* Zr3TiC4 (R-3m), neutral C vacancy: r²SCAN change in total supercell magnetisation on introducing a vacancy 0.00 μB
* In2TeS4 (I4/m, No. 87), neutral S vacancy defect (Vac_S): r²SCAN change in total supercell magnetisation on introducing a vacancy 0.00 μB
* GaAlSb2 (R3m, No. 160), neutral Ga vacancy defect (Vac_Ga): r2SCAN+rVV10 change in total supercell magnetisation on introducing a vacancy 0.00 μB
* Cu2PdTe6 (P21/c, No. 14), neutral Cu vacancy defect (Vac_Cu): r2SCAN+rVV10 change in total supercell magnetisation on introducing a vacancy 0.00 μB